First-principles data

formula, symmetry, case, theory, remark, result
GeSSe, "P21/c, monoclinic", -, r²SCAN+D3(BJ), -, m_h* (harmonic average over directions) 0.663 m_0
intermetallic NbW8, -, "(100) surface slab, about 10 Å thick", HSE06, -, WF 4.33 eV
hafnium titanium boride HfTiB4, "I-4m2, tetragonal", -, SevenNet-0+D3(BJ) (machine-learned potential), -, volume per atom 9.0 Å^3/atom
intermetallic CuIn2, "I41/acd, tetragonal", "neutral missing In atom (v_In) (11-fold site), 24-atom cell, Cu-rich", PET-OMat-S (machine-learned potential), -, formation energy 0.82 eV
magnesium cadmium zinc telluride Mg2CdZn2Te5, "I-4m2, tetragonal", "(1 0 0) facet, 8.9 Å film", HSE03, doubtful: it includes the strain energy of another functional's geometry, surface energy σ 0.28 J/m^2
AlB2-type YB2, P6/mmm, "(10-11) surface, 20.5 Å film", SG4, -, WF 3.09 eV
CaMgS2O8, "P-3m1, trigonal", -, HSE06, -, calculated width of the largest electronic gap close to E_F 7.812 eV; calculated energy gap between occupied and unoccupied states 7.812 eV
NaO, Cmce, "(110) surface, 4.3 Å film", PBEsol+D3, doubtful: it includes the strain energy of another functional's geometry, surface energy σ 0.81 J/m^2
strontium ruthenium germanide SrRu2Ge2, "I4/mmm, tetragonal", -, PBEsol, doubtful: it relaxed to a cell whose proportions differ from the given one's by over 8%, D(E) averaged from about 0.4 eV below to about 0.4 eV above E_F 0.528 states/eV per atom
intermetallic TiTaMo3 (0 1 0), "Fmm2, orthorhombic", 9.1 Å film, HSE06, -, D(E) averaged from about 0.2 eV below to about 0.2 eV above E_F 0.666 states/eV per atom
tin germanide Sn5Ge9, "Cm, monoclinic", -, r2SCAN, -, unit-cell edge length a 7.360 angstrom; lattice constant b 4.249 angstrom; cell length c 24.40 angstrom
VSn2S4Se2, "C2/m, monoclinic", "free-standing 2D crystal, 2 layers", HSE06+D3(BJ), doubtful: this k-mesh is coarse for a metal, VBM depth below vacuum 6.49 eV